{"compound": "NbBi2AgO6", "space_group": "P2_1/c, No. 14", "method": "DFT-r2SCAN", "b-axis electron effective mass [m₀]": 0.42, "conduction-band effective mass at 7° from [10−1] [m₀]": 0.44, "effective electron mass at 27° to the a* axis [m₀]": 0.95}
{"compound": "Al2InSc5", "space_group": "I4/mcm, No. 140", "method": "DFT-r2SCAN", "average Bader volume of Sc [Å^3]": 14.7, "average Bader volume of In [Å^3]": 42.1, "average Bader volume of Al [Å^3]": 32.1}